DFT results

At the PBE+D3(BJ) level, SbBN₂ [R3, #146] (remark: doubtful) shows a hole effective mass (harmonic mean over directions) of 3.490 m0.
At the DFT-PBE level, ordered Sn₀.₂₅Si₀.₇₅O₂ [R3m, #160] shows a hole effective mass (harmonic mean over directions) of 2.165 m0.
At the DFT-PBE level, ZrTe₂O₈ [P-3m1, #164] (remark: doubtful) shows a hole effective mass (harmonic mean over directions) of 3.216 m0.
At the DFT-PBE level, Cd₃MgS₂Se₂ [P3m1, #156] shows a hole effective mass (harmonic mean over directions) of 0.358 m0.
According to DFT (r2SCAN), Y₃CF₅ [P-62m, #189] (remark: doubtful) has a hole effective mass (harmonic mean over directions) of 0.624 m0.
According to LDA+U, TiHfSr₂O₆ [I4/m, #87] (lattice parameters set to Sr₂HfZrO₆ values) (remark: doubtful) has a hole effective mass (harmonic mean over directions) of 1.750 m0.
According to DFT (r2SCAN), Al₂GaInS₆ [P-3m1, #164] has a hole effective mass (harmonic mean over directions) of 0.425 m0.
According to DFT-PBEsol, W2MoO9 [Cmmm] (+1.2% biaxial strain in the (001) plane) (remark: doubtful: the gap is so narrow that the bands may be inverted) has a hole effective mass (harmonic mean over directions) of 1.868 m0.
At the optB86b-vdW level, ordered Sn₀.₁Si₀.₄Ge₀.₅ [I-4, #82] (+1% strain along [001], no Poisson relaxation) shows a hole effective mass (harmonic mean over directions) of 0.118 m0.
According to DFT-PBEsol, AlGa₂As₃ [Cc, #9] has a hole effective mass (harmonic mean over directions) of 0.127 m0 and an energy relative to the ordered Imm2 structure of -0.011 meV/atom.
According to GLLB-SC, SnPbSSe [Pm, #6] (-3% (001) biaxial strain, out-of-plane dimension fixed) has a hole effective mass (harmonic mean over directions) of 0.483 m0.
According to DFT (r2SCAN), ZrPtS4 [P2/m] has a hole effective mass (harmonic mean over directions) of 0.638 m0.
According to DFT-PBE, B₃As₃N₈ [Pm, #6] (remark: doubtful) has a hole effective mass (harmonic mean over directions) of 1.548 m0.
At the DFT (LDA) level, ZrHf₃S₅Se₃ [Pm, #6] (under uniaxial strain of +3% in the [100] direction) (remark: doubtful: the gap is so narrow that the bands may be inverted) shows a hole effective mass (harmonic mean over directions) of 0.460 m0.
At the DFT-PBE level, rock-salt CaS [Fm-3m] shows a hole effective mass (harmonic mean over directions) of 0.504 m0.
According to MS2, TiHfPb₂O₆ [P4mm, #99] has a hole effective mass (harmonic mean over directions) of 0.512 m0.
At the DFT (LDA) level, MgGeO₂ [C2/m, #12] (at 5 GPa) shows a hole effective mass (harmonic mean over directions) of 0.625 m0.
According to rev-vdW-DF2, ordered PbS₀.₂₅Se₀.₇₅ [Pmm2, #25] (remark: doubtful) has a hole effective mass (harmonic mean over directions) of 0.126 m0.
At the rSCAN level, Pb₄SSeTe₂ [Pm, #6] (remark: doubtful) shows a hole effective mass (harmonic mean over directions) of 0.164 m0.
According to DFT-PBE, Sr2TiSnO6 [Amm2] (on the lattice of Ba2TiSnO6) has a hole effective mass (harmonic mean over directions) of 1.287 m0.
According to DFT-PBE, ordered Hf₀.₂₅Zr₀.₇₅O₂ [I-42m, #121] (remark: doubtful) has a hole effective mass (harmonic mean over directions) of 1.545 m0.
At the DFT-PBE level, Cd2SSe [Pm] shows a hole effective mass (harmonic mean over directions) of 0.271 m0.
According to SCAN, ScIn₃O₆ [R32, #155] (remark: doubtful) has a hole effective mass (harmonic mean over directions) of 1.892 m0.
According to GLLB-SC, SnTiCd₂O₆ [R3, #146] has a hole effective mass (harmonic mean over directions) of 1.534 m0.
According to MS2, ordered AlP₀.₅Sb₀.₅ [P3m1, #156] (-1.5% strain along [11-20], no Poisson relaxation) has a hole effective mass (harmonic mean over directions) of 0.296 m0.
At the DFT-PBEsol level, Al₂InScO₆ [R32, #155] (ordered, space group R32, 100% unlike pairs) (remark: doubtful) shows a hole effective mass (harmonic mean over directions) of 1.737 m0.
At the DFT (r2SCAN) level, ordered Sn₁.₅Ge₁.₅N₄ [C2, #5] (+1% strain along [100], no Poisson relaxation) (remark: doubtful) shows a hole effective mass (harmonic mean over directions) of 1.553 m0.
At the DFT (LDA) level, ZnN₂H₄Te [P2₁, #4] shows a hole effective mass (harmonic mean over directions) of 0.414 m0.
According to DFT (LDA), AlGa₂InO₆ [R3, #146] (biaxially strained by -4.5% in the (0001) plane) has a hole effective mass (harmonic mean over directions) of 1.656 m0.
According to DFT-PBE, ordered Sn₀.₂Si₀.₈C [P3m1, #156] (under uniaxial strain of -1% in the [1-100] direction) has a hole effective mass (harmonic mean over directions) of 0.597 m0, an E_strain of 1.460 meV/atom and a uniaxial stress σ (positive in tension) of -3.836 GPa.
At the DFT-PBEsol level, VTaSc₂O₈ [I-4, #82] (biaxially strained by -1.5% in the (001) plane) shows a hole effective mass (harmonic mean over directions) of 2.006 m0, an E_strain of 6.256 meV/atom and an average in-plane stress (tensile positive) of -6.495 GPa.
At the DFT (r2SCAN) level, Na2WO4 [Fd-3m] (-1.5% uniaxial strain along [111]) shows a hole effective mass (harmonic mean over directions) of 4.618 m0, an E_strain of 0.749 meV/atom and a uniaxial stress σ (positive in tension) of -1.189 GPa.